Computed values

At the PBEsol level, the 180° DW on (010) in o-ZrO$_2$ (Pca21) (tetragonal motif preserved, 0.5 u.c. polar-layer shift, strains ε$_{aa}$ = 0% and ε$_{bb}$ = -1.5% transverse to the polarization) (remark: not checked against measurements) shows a domain wall energy of 299.8 mJ/m², a domain-wall migration barrier for a one-step shift of the whole wall, with O staying in its cation tetrahedron of 57.1 mJ/m² and a polarization jump across the domain wall, O kept within its cation tetrahedron of 114.6 μC/cm².

At the HSE06 on r2SCAN+rVV10 geometries level, the 180° DW on (010) in o-HfO$_2$ (Pca21) (tetragonal mode keeps its sign, polar-layer registry maintained, lattice strain of 0% in a and -1.5% in b, normal to the polar direction) (remark: not checked against measurements) shows a domain wall energy of 404.6 mJ/m² and a domain-wall migration barrier for a one-step shift of the whole wall, with O staying in its cation tetrahedron of 76.9 mJ/m².

At the r²SCAN level, the 180° domain wall on (100) in polar orthorhombic (Pca21) Hf0.5Zr0.5O2 (with the tetragonal pattern reversed and the polar layers in register, cations ordered in planes that alternate along a) (remark: not checked against measurements) shows a domain wall energy of 260.9 mJ/m², a wall-migration energy barrier for a single step of the entire wall, with O moving across the cation plane of 55.1 mJ/m² and a ΔP$_{wall}$, oxygen crossing the cation plane of 137.1 μC/cm².